Simulation summary

Crystal & Space group & System & Theory & Remark & Result \\
\hline
Rh(111) (clean) & - & band of the antisymmetric Mo-Cl stretch of Cl bonded to Mo and Rh (one mode per cell) at the reacting site after the step MoCl5 → MoCl4* + Cl*, 1.0 nm² surface cell & rev-vdW-DF2 & not checked against measurements; the product may have lower forms & IIR per cell (E ⊥ surface) 0.4 km/mol \\
alpha-cristobalite SiO₂ (101) surface carrying 4.9 × 10¹⁴ single silanols/cm² & - & band of the O-H stretch of hydrogen-bonded OH bonded to Hf and Si (one mode per cell) at the reacting site after the step Hf-O-H* + InMe3 → Hf-O-InMe2* + CH4 (earlier: HfCl4 binds at O-H and loses Cl as HCl, then H2O replaces the grafted group's Cl with OH, releasing HCl (three times)), 1.6 nm² surface cell & r²SCAN+rVV10 & such values missed their lab check in r2SCAN+rVV10; the product may have lower forms & harm. freq. 3617 cm⁻¹; ν̃_harm with H replaced by ²H 2632 cm⁻¹ \\
β-silicon nitride & No. 176 & defect pair of Ge at the Si position and Ge at the Si position, charge -1, spin 1/2, about C1 symmetry, nucleus: Ge with 4 N at 1.87 to 1.93 Å, part of the defect and with the most spin & PBEsol on HSE06 geometries & this charge is never the stable one; the sign means little, as η is near 1 & germanium-73 quadrupole coupling constant (QCC) 16.4 MHz \\
a 4-layer stack of GaSe in AbbA BaaB AbbA BaaB stacking & - & sites lettered from the bottom, anions in capitals & HSE06 on r²SCAN+rVV10 geometries & not checked against measurements & CBM weight on layer 1 from the bottom 19 %; CBM weight on layer 2 from the bottom 31 %; CBM weight on layer 3 from the bottom 31 %; CBM weight on layer 4 from the bottom 19 % \\
RhSi (rhodium silicide) & No. 62 & C_Rh-derived rearranged defect & LAK + defect scattering theory & not checked against measurements; only the initial slope, as a whole at.% may add far less; a host atom left its site as it relaxed & isotropic average of the dilute-limit defect resistivity per at.% 294 μΩ cm per at.% \\
OH-terminated amorphous HfO₂ (6.7 OH nm⁻²) & - & Si atom (bonded to 2 Cl, and to O of the surface) of intact adsorbed SiCl2, surface coverage 0.84 nm⁻² & PBEsol ΔSCF on r²SCAN+rVV10 geometries & not checked against measurements; one small patch, and a learned potential made the glass; a bond of the surface opens & Si 2p3/2 core-level shift with respect to Si bound to 2 Cl atoms in gaseous SiCl₂ -3.93 eV \\
reaction Ru(chd)(CO)3* + O* → Ru(CO)3* + cyclo[CH(O)CH2CH2CHCHCH]* on Ru(10-11) & - & chd: 1,3-cyclohexadiene & rev-vdW-DF2 & this method missed its lab check; only an estimate, as no saddle converged & transition-state energy relative to the separately adsorbed reactants 2.13 eV \\
intermediate in the aqueous cleavage of the Si-N bond of Si(NH2)3-NH2 (a cluster model of silicon nitride) by F⁻ & - & no further explicit waters, etchant at 1 mol/L, associative path; at this point: adduct & B3LYP-D4/C-PCM & - & Si–N(leaving group) distance 1.765 Å; length of the new Si-F bond 1.832 Å; ∠(new bond, bond to LG) 87 degrees \\